DFT results

formula, case, functional, remark, "N 1s binding energy (referenced to the vacuum level of the adsorbate-free surface, calibrated to one measured line) [eV]", EB(N 1s) − EB(substrate N 1s) [eV]
NH2/NH-terminated β-Si3N4(0001) with 6.0 NH2 nm⁻² and 6.0 NH nm⁻², "N atom (in C4H13N2Si; bonded to 2 C and Si) of the adsorbed product of the step N-SiH2(NEt2)* + NH2 → N-SiH(NH2)(NEt2)* + H (earlier: SiH2(NEt2)2 binds at N-H and loses NEt2 as HNEt2), surface coverage 0.67 nm⁻²", HSE06 ΔSCF on r²SCAN+rVV10 geometries, "its lab check passed, but had no case like this; the product may have lower forms", 402.52, 2.09